Simulation summary

transition-state theory on r2SCAN+rVV10 run on bare copper(100), reaction C4H9S* → C4H8 + SH* at a full inhibitor layer of butanethiol (bound by BuSH → C4H9S* + ½ H2; 5.9 per nm²), 1.01 nm² cell (remark: this method missed its lab check on layers' densities and losses; with estimated vibrations) finished: Arrhenius activation energy for the forward reaction (250 °C) = 1.51 eV, log10(A/s⁻¹) for the forward reaction at 250 °C = 13.5, log10(kf/s⁻¹) at 250 °C = -1.1, lg(k_rev/s⁻¹), T = 250 °C = 8.5
transition-state theory on r2SCAN+rVV10 run on bare tungsten(110), H2 adsorbed on a full inhibitor layer of aniline (bound by aniline → C6H6N* + ½ H2; 2.7 per nm²), 1.48 nm² cell (remark: this method missed its lab check on layers' densities and losses) finished: log10 of the attempt frequency for molecular desorption in s⁻¹ at 250 °C = 12.6, log10 k_des (k_des in s⁻¹) for desorption of the intact molecule at 150 °C = 12.8, log10 k_des (k_des in s⁻¹) for desorption of the intact molecule at 250 °C = 12.8, log10 k_des (k_des in s⁻¹) for desorption of the intact molecule at 350 °C = 12.7, log10 k_des (k_des in s⁻¹) for desorption of the intact molecule at 450 °C = 12.7
ωB97M-V//r2SCAN+rVV10 run on amorphous Si3N4 with 4.3 F and 4.3 NH per nm², reaction F* + Hf(OtBu)4 → OtBu* + HfF(OtBu)3 (Hf(OtBu)4 = tetrakis(tert-butoxo)hafnium), 1.16 nm² cell (remark: not checked against measurements; its edge-sharing tetrahedra may be unusually reactive; one patch of a glass that a learned potential made; the slab has a lower form) finished: ΔE_rxn (separated reactants → adsorbed products) = -1.96 eV, ΔE_rxn (separated reactants → separated products) = -0.37 eV, desorption energy of the gaseous by-product = 1.59 eV
transition-state theory on optB88-vdW//r2SCAN+rVV10 run on bare Ru(10-10), reaction MoO2Cl2 → MoO2Cl* + Cl* at a full inhibitor layer of (dimethylamino)trimethylsilane (bound by SiMe3(NMe2) → SiC5H14N* + ½ H2; 2.2 per nm²), less one molecule per cell,, 0.92 nm² cell, gas at 10 Pa (remark: not checked against measurements; its electronic state is in doubt; r2SCAN+rVV10's magnetism here may be an artefact; the product can fall back, so it assumes a further step that takes 1 s; with estimated vibrations) finished: log10 of net reaction events per site per second at 250 °C, disregarding competing reactions = 4.1, log10 of net reaction events per site per second at 400 °C, disregarding competing reactions = 3.6, log10 of net reaction events per site per second at 550 °C, disregarding competing reactions = 3.1
optB88-vdW//r2SCAN+rVV10 run on clean (100)-oriented TiN surface, tricarbonyl(trimethylenemethane)ruthenium adsorbed on a full inhibitor layer of isopropanol (bound by iPrOH → C3H7O* + ½ H2; 5.0 per nm²), 1.78 nm² cell (remark: not checked against measurements) finished: non-dissociative adsorption energy (negative if bound) = -0.57 eV
r2SCAN+rVV10 run on a-Ta₂O₅:OH (4.7 per nm²) with O-Mo(C₆H₆)(C₆H₆·H)* from the O-H* + Mo(C₆H₆)₂ step, H2 adsorbed, 1.27 nm² cell (remark: one patch of a glass that a learned potential made; the slab has a lower form) finished: nearest-neighbour distance from the molecule's H to surface O = 2.61 Å, net Bader charge of the adsorbed molecule = 0.00 e
r2SCAN+rVV10 run on (101) face of α-cristobalite (SiO₂) bearing 4.9 NH₂ groups per square nanometer, reaction N-H* + Ru(tmm)(CO)3 → N-Ru(CO)3(tmm·H)* (Ru(tmm)(CO)3 = tricarbonyl(trimethylenemethane)ruthenium), 1.63 nm² cell (remark: not checked against measurements; the slab has a lower form; the surface is metastable, as it has a lower form) finished: ΔE_rxn (separated reactants → adsorbed products) = -0.25 eV
transition-state theory on r2SCAN+rVV10 (no better than guessing on published processes) run on bare Si0.5Ge0.5(100), with buckled dimers (p(2×2)) versus amorphous SiO2 with 4.1 OH per nm², initial uptake of Si3H8 with no inhibitor, precursor at 10 Pa (remark: this method missed its lab check on sticking probabilities; first steps on ideal surfaces, not a film's selectivity; one patch of a glass that a learned potential made; the slab has a lower form; this approach missed its lab check on selectivity) finished: log10 of the uptake rate on bare SiGe over that on SiO2 (400 °C) = 10.8, log10 of the uptake rate on bare SiGe over that on SiO2 (500 °C) = 8.8
transition-state theory on r2SCAN+rVV10 run on a-HfO₂ slab with 6.7 surface OH per nm², reaction HfCl4 → HfCl3* + Cl* at a full inhibitor layer of FC6H4NH2 (bound by FC6H4NH2 + OH* → C6H5NF* + H2O; 3.3 per nm²), less one molecule per cell,, 1.19 nm² cell, gas at 10 Pa (remark: not checked against measurements; one patch of a glass that a learned potential made; with estimated vibrations) finished: log₁₀ of the Arrhenius prefactor for the surface reaction starting from the adsorbed state, in s⁻¹, at 250 °C = 12.7, log10(k/s⁻¹) from the adsorbed state at 250 °C = -0.2
transition-state theory on rev-vdW-DF2//r2SCAN+rVV10 run on amorphous Al₂O₃ surface with an OH density of 7.2 nm⁻² and chemisorbed O-Ru(C₆H₆)(chd·H)* formed when Ru(C₆H₆)(chd) reacts at O-H* with H transferred to the chd ligand, reaction Ru(C6H6)(chd·H)* + H2 → RuH(C6H6)* + chd·H2, 1.11 nm² cell, gas at 10 Pa (remark: not checked against measurements; a higher saddle may lie on the way; a lower path may exist; one patch of a glass that a learned potential made; the slab has a lower form) finished: log10 of net reaction events per site per second at 150 °C, disregarding competing reactions = -10.7, log10 of net reaction events per site per second at 250 °C, disregarding competing reactions = -7.2, log10 of net reaction events per site per second at 350 °C, disregarding competing reactions = -4.8, log10 of net reaction events per site per second at 450 °C, disregarding competing reactions = -3.1
transition-state theory on rev-vdW-DF2//r2SCAN+rVV10 run on amorphous MoO₃ with 4.1 OH/nm² (model of the native oxide on Mo), HfCl4 adsorbed on a full inhibitor layer of bis(dimethylamino)dimethylsilane (bound by SiMe2(NMe2)2 + H* → SiC4H12N* + C2H7N; 2.0 per nm²), 1.46 nm² cell, gas at 10 Pa (remark: not checked against measurements; one patch of a glass that a learned potential made; with estimated vibrations) finished: lg θeq for molecular adsorption at 250 °C, with no reactions considered = -5.2
ωB97M-V//r2SCAN+rVV10 run on amorphous WO₃, OH coverage 4.1 nm⁻² (native WOx model), reaction C5H13O2Si* + H* → C3H8 + C2H6O2Si* at a full inhibitor layer of trimethoxy(propyl)silane (bound by Si(nPr)(OMe)3 + H* → SiC5H13O2* + CH4O; 2.0 per nm²), 1.46 nm² cell (remark: r2SCAN+rVV10 missed its lab check on layers' densities and losses; a structure isn't fully relaxed; one patch of a glass that a learned potential made) finished: energy of reaction to the separated products = 1.98 eV, desorption energy of the gaseous by-product = 0.17 eV
rev-vdW-DF2//r2SCAN+rVV10 run on bare molybdenum(110), MoO2Cl2 adsorbed on a full inhibitor layer of iodoethane (bound by EtI → C2H5* + I*; 2.6 per nm²), less one molecule per cell,, 1.54 nm² cell (remark: not checked against measurements; its electronic state is in doubt) finished: non-dissociative adsorption energy (negative if bound) = -3.30 eV
transition-state theory on rev-vdW-DF2//r2SCAN+rVV10 run on monoclinic ZrO₂(-111) terminated by 4.5 bridging OH per nm² and carrying the product of the step O-H* + MoOF₄ → O-MoOF₃* + HF, reaction MoOF3* + H2 → MoHOF2* + HF, 1.33 nm² cell, gas at 10 Pa (remark: not checked against measurements) finished: Arrhenius activation energy for desorption of the gaseous product at 250 °C = 0.32 eV, log10(k_des/s⁻¹) of the gaseous product at 250 °C = 12.1
HSE06-D3(BJ)//r2SCAN+rVV10 run on Si₀.₅Ge₀.₅(100)(2×1) at 1 ML H coverage (one H on each dimer atom), reaction Ge-H* + RuO4 → Ge-(RuO4·H)*, 1.22 nm² cell (remark: not checked against measurements; one random arrangement of the alloy) finished: reaction energy before product desorption, relative to the separated reactants, with the surface annealed = -3.25 eV
optB88-vdW//r2SCAN+rVV10 run on Si(100)-(2×1), with one H on each dimer atom, carrying the product of Si-H* + RuCp2 → Si-Ru(C5H5)* + CpH, H2 adsorbed, 1.18 nm² cell (remark: not checked against measurements) finished: non-dissociative adsorption energy (negative if bound) = -0.06 eV